Computed values

pristine Al(111), ordered monolayer of the thiol C11H25NS (R-SH → RS* + ½ H2, R = 11-aminoundecyl), 3.63 molecules per nm², 1 per cell; optB88-vdW on rev-vdW-DF2 geometries (remark: this kind of calculation missed its lab check; such changes were mostly too negative; noisy by about 0.05 eV; a thicker slab binds a little more weakly); change in work function on coating: -0.50 eV